SevenNet-l3i5+D3(BJ) (machine-learned potential) run on Zn₂CdO₃ (space group Imm2) finished: formation energy = -1.3 eV/atom
RPBE run on IrMo (space group R3̄m) (remark: doubtful: it includes the strain energy of another functional's geometry) finished: formation energy = -0.1 eV/atom
GGA-PBE run on Ti2GeO6 (space group C2) finished: formation energy = -2.5 eV/atom
PET-OMat-S (machine-learned potential) run on In4PAs2Sb (space group Cmmm) finished: formation energy = 0.0 eV/atom
GGA-PBE run on B₆AsP₂Sb₃ (space group P31m) finished: formation energy = 0.2 eV/atom
GGA-PBEsol run on PbSn₃Pt₄Ti₄ (space group P4̄3m) finished: formation energy = -0.8 eV/atom
GGA-PBE run on CsTlClBr (space group P4mm) finished: formation energy = -1.5 eV/atom
GGA-PBE run on ordered Sc₀.₆In₀.₂Ga₀.₂N (space group Cm) finished: formation energy = -1.0 eV/atom
rVV10 run on BN (space group P6̄m2), 2D sheet, 1 ML finished: formation energy = -1.3 eV/atom
r2SCAN+SOC run on YSc2InGa2N6 (space group Cm) (remark: doubtful: it includes the strain energy of another functional's geometry) finished: formation energy = -1.0 eV/atom
PET-MAD-S 1.6 (machine-learned potential) run on SnSi₅Ge₅C (space group Pm) finished: formation energy = 0.2 eV/atom
GGA-PBEsol run on ordered Mg₀.₅Cd₀.₅Sn₀.₅Ge₀.₅O₃ (space group R3) finished: formation energy = -1.8 eV/atom
GGA-PBEsol run on TaNbN2 (space group P-3m1) finished: formation energy = -1.2 eV/atom
r²SCAN run on Ag₂CuTeS₃I (space group Cm) (remark: doubtful: it includes the strain energy of another functional's geometry) finished: formation energy = -0.2 eV/atom
GGA-PBE run on spinel GaFe₂O₄ (remark: doubtful: it includes the strain energy of another functional's geometry) finished: formation energy = -1.4 eV/atom
DFT-LDA run on ordered Mg₂TiSi₀.₅Ge₀.₅O₆ (space group R3) (remark: doubtful: it includes the strain energy of another functional's geometry) finished: formation energy = -2.9 eV/atom
r²SCAN run on Hf3ZrO4S2Te2 (space group P1) (remark: doubtful: it includes the strain energy of another functional's geometry) finished: formation energy = -2.5 eV/atom
MACE-MPA-0 (machine-learned potential) run on PdPtW (space group Imm2) finished: formation energy = -0.3 eV/atom
MACE-MPA-0 (machine-learned potential) run on ordered Zr₀.₅Ti₀.₅O₂ (space group P2₁) finished: formation energy = -3.3 eV/atom [measured: ZrTiO4 (Pbcn): formation enthalpy -2024.1 kJ/mol (298 K)]
GGA-PBE run on ordered Sn₀.₂₅Ge₀.₂₅Si₀.₅O₂ (space group Immm) (remark: doubtful: it includes the strain energy of another functional's geometry) finished: formation energy = -2.0 eV/atom
r2SCAN+D3(BJ)-ATM run on Cs6KRbBr4I4 (space group C2/m) (remark: doubtful: it includes the strain energy of another functional's geometry) finished: formation energy = -2.0 eV/atom
r²SCAN run on GeSb2Te4 (space group R3m) (remark: doubtful: it includes the strain energy of another functional's geometry) finished: formation energy = -0.1 eV/atom [measured: GeSb2Te4 (phase not stated): formation enthalpy -92 kJ/mol]
MACE-MPA-0 (machine-learned potential) run on Pb₃STe₂ (space group I4/mmm) finished: formation energy = -0.4 eV/atom
MACE-MPA-0+D3(BJ) (machine-learned potential) run on GaInCdSe₄ (space group I4̄) finished: formation energy = -0.6 eV/atom
SevenNet-0 (machine-learned potential) run on Co3NiCu2 (space group C2/m) finished: formation energy = 0.1 eV/atom
revTPSS run on Pt3NiSi4 (space group Cm) (remark: doubtful: it includes the strain energy of another functional's geometry) finished: formation energy = -0.7 eV/atom
GGA-PBEsol run on MgZn4O5 (space group C2/m) finished: formation energy = -1.6 eV/atom
PBE+D3(BJ) run on CaZn3F8 (space group Pm-3m) (remark: doubtful: it includes the strain energy of another functional's geometry) finished: formation energy = -2.6 eV/atom
GGA-PBE run on ordered Ti₄CSe₀.₅S₀.₅ (space group C222) finished: formation energy = -0.5 eV/atom
DFT-LDA run on Li2TaNbO6 (space group R-3) (remark: doubtful: it includes the strain energy of another functional's geometry) finished: formation energy = -2.9 eV/atom
MACE-MPA-0+D3(BJ) (machine-learned potential) run on Y₂GeSiO₇ (space group Cm) finished: formation energy = -3.1 eV/atom
revPBE run on TiSiO₄ (space group I4₁md) (remark: doubtful: it includes the strain energy of another functional's geometry) finished: formation energy = -2.6 eV/atom